- Zn16TcSi15O48 (space group P1, No. 1): r²SCAN formation energy -2.38 eV/atom
- La5In2Ge (space group Pbam): r²SCAN formation energy -0.61 eV/atom
- Hf3C2N (space group P-3m1, No. 164): GGA-PBEsol formation energy -1.34 eV/atom
- Sn2Nb2O7 (space group P-1, No. 2), non-spin-polarized: r2SCANh formation energy -2.29 eV/atom
- Ba3Pt2Bi3 (space group Cmcm, No. 63): r2SCAN+rVV10 formation energy -0.90 eV/atom
- Fe6Ga2Al (space group Cm, No. 8): r²SCAN formation energy -0.14 eV/atom
- AgAsS2 (space group R-3, No. 148): r2SCAN+rVV10 formation energy -0.18 eV/atom
- NdAsTe (space group Pnma, No. 62): r2SCANh formation energy -1.48 eV/atom